Calculated properties

Compound	Case	Theory	Remark	Result
gallium zinc oxide (amorphous, 1 Ga per 1 Zn)	Zn atom (bonded to 4 O; 3.92 Å from the defect) at an O vacancy holding two H (charge 0; as two H on metals; the missing O was bonded to 2 Ga and 1 Zn; nearest metals Ga at 1.7 Å, Ga at 2.9 Å, Ga at 3.1 Å, Zn at 3.6 Å and Ga at 3.7 Å)	HSE06 on r²SCAN geometries	such values missed their lab check; a learned potential made the glass; includes a lasting rearrangement of the glass	quadrupole coupling C_Q of ⁶⁷Zn 12.6 MHz
amorphous Ga-Zn oxide (Ga:Zn = 1:5)	Zn atom (bonded to 4 O; 2.81 Å from the defect) at interstitial H (charge -1; as a hydroxyl; nearest metals Zn at 2.2 Å, Zn at 2.4 Å, Zn at 2.4 Å, Zn at 2.4 Å and Zn at 2.8 Å)	DFT-r2SCAN	such values missed their lab check; a learned potential made the glass; it may ionize in a larger cell; metals trap two of the electrons, and in HSE06 such forms are almost never as stable as charge +1; includes a lasting rearrangement of the glass	quadrupole coupling C_Q of ⁶⁷Zn -12.9 MHz; field-gradient asymmetry η 0.76
gallium zinc oxide (amorphous, 2 Ga per 1 Zn)	Zn atom (neighbours O at 1.87, 1.89 and 1.91 Å; nearest metal Ga at 2.91 Å; 3.47 Å from the defect) at an O vacancy (charge +2; the missing O was bonded to 3 Ga; nearest metals Ga at 1.9 Å, Ga at 1.9 Å, Ga at 2.1 Å, Ga at 3.2 Å and Zn at 3.5 Å)	HSE06 on r²SCAN geometries	such values missed their lab check; a learned potential made the glass; includes a lasting rearrangement of the glass	quadrupole coupling C_Q of ⁶⁷Zn 53.9 MHz; field-gradient asymmetry η 0.25
gallium zinc oxide (amorphous, 1 Ga per 2 Zn)	Zn atom (bonded to 4 O; 2.10 Å from the defect) at an O vacancy holding one H (charge +1; as H on metal; the missing O was bonded to 1 Ga and 2 Zn; nearest metals Ga at 1.7 Å, Zn at 2.0 Å, Zn at 2.1 Å, Ga at 3.0 Å and Zn at 3.4 Å)	LAK on r²SCAN geometries	such values missed their lab check; a learned potential made the glass	quadrupole coupling C_Q of ⁶⁷Zn 29.7 MHz
amorphous In-Zn oxide (In:Zn = 1:1)	Zn atom (bonded to 4 O; 2.22 Å from the defect) at an O vacancy (charge +2; the missing O was bonded to 2 In and 2 Zn; nearest metals Zn at 2.1 Å, Zn at 2.2 Å, In at 2.3 Å, In at 2.8 Å and In at 3.3 Å)	DFT-r2SCAN	such values missed their lab check; a learned potential made the glass; the sign means little, as η is near 1	quadrupole coupling C_Q of ⁶⁷Zn 28.2 MHz; field-gradient asymmetry η 0.99
amorphous multicomponent oxide with In, Ga and Zn cations in a mole ratio of 1:1:2	Zn atom (bonded to 4 O; 3.52 Å from the defect) at an O vacancy holding one H (charge -1; as H on metal; the missing O was bonded to 1 In, 1 Ga and 2 Zn; nearest metals In at 2.0 Å, Zn at 2.0 Å, Zn at 2.1 Å, Ga at 2.2 Å and Zn at 3.4 Å)	HSE06 on r²SCAN geometries	such values missed their lab check; a learned potential made the glass; metals trap two of the electrons, and in HSE06 such forms are almost never as stable as charge +1	quadrupole coupling C_Q of ⁶⁷Zn 16.3 MHz
amorphous In-Ga-Zn oxide (In:Ga:Zn = 1:2:1)	Zn atom (bonded to 4 O; to 5 O without the defect; 3.72 Å from the defect) at interstitial H (charge -1; as H on metal; nearest metals Zn at 1.7 Å, Ga at 1.9 Å, Zn at 2.4 Å, Ga at 2.5 Å and In at 3.4 Å)	LAK on r²SCAN geometries	such values missed their lab check; a learned potential made the glass; usually not the lowest form at this charge	quadrupole coupling C_Q of ⁶⁷Zn -22.7 MHz
gallium zinc oxide (amorphous, 5 Ga per 1 Zn)	Zn atom (bonded to 5 O; 3.30 Å from the defect) at an O vacancy (charge 0; the missing O was bonded to 3 Ga; nearest metals Ga at 1.2 Å, Ga at 1.7 Å, Ga at 2.6 Å, Ga at 3.1 Å and Ga at 3.1 Å)	HSE06 on r²SCAN geometries	such values missed their lab check; a learned potential made the glass; includes a lasting rearrangement of the glass; the sign means little, as η is near 1	quadrupole coupling C_Q of ⁶⁷Zn 12.3 MHz
amorphous In-Zn oxide (In:Zn = 1:3)	Zn atom (bonded to 4 O at 1.92 to 2.06 Å), defect-free, quenched sample 5	r²SCAN with semicore states	such values missed their lab check; a learned potential made the glass	quadrupole coupling C_Q of ⁶⁷Zn 15.6 MHz
amorphous In-Zn oxide (In:Zn = 1:5)	Zn atom (bonded to 3 O and 1 H; to 4 O without the defect; 1.78 Å from the defect) at an O vacancy holding one H (charge +1; as H on metal; the missing O was bonded to 4 Zn; nearest metals Zn at 1.9 Å, Zn at 2.0 Å, Zn at 2.0 Å, Zn at 2.6 Å and In at 3.0 Å)	HSE06 on r²SCAN geometries	such values missed their lab check; a learned potential made the glass	quadrupole coupling C_Q of ⁶⁷Zn -27.5 MHz
amorphous In-Ga-Zn oxide (In:Ga:Zn = 2:1:3)	Zn atom (bonded to 5 O; 3.40 Å from the defect) at an O vacancy (charge 0; the missing O was bonded to 1 In and 2 Zn; nearest metals Zn at 1.2 Å, In at 1.8 Å, Zn at 2.5 Å, Zn at 3.3 Å and Zn at 3.3 Å)	DFT-r2SCAN	such values missed their lab check; a learned potential made the glass	quadrupole coupling C_Q of ⁶⁷Zn -6.3 MHz; field-gradient asymmetry η 0.51
indium zinc oxide (amorphous, 2 In per 1 Zn)	Zn atom (bonded to 4 O; 3.78 Å from the defect) (the higher in coupling of 2 such) at an O vacancy (charge +2; the missing O was bonded to 3 In; nearest metals In at 2.0 Å, In at 2.3 Å, Zn at 3.3 Å, In at 3.3 Å and In at 3.6 Å)	HSE06 on r²SCAN geometries	such values missed their lab check; a learned potential made the glass; the structure isn't a minimum in HSE06; includes a lasting rearrangement of the glass	quadrupole coupling C_Q of ⁶⁷Zn 15.9 MHz